As for Si in plane 2 (site 4, with 1 Ti and 4 Si as neighbours) at a contact of amorphous Ti0.33Si0.67 on Si, sample 2 by HSE06 + spin-orbit coupling → segregation energy relative to the bulk -0.75 eV, change in n-type Schottky barrier height -0.213 eV
Σ9(221) Cu with O_i at GB site 1 by r2SCAN (VASP, on a learned potential's structure, cutoff ev: 450, mesh ang: 32) → energy of segregation per defect -0.93 eV